DFT results

- Mn11As4Te5 (space group Cmme, No. 67): r2SCAN linear response (remark: probably too high) magnon velocity from linear response 38.8 km/s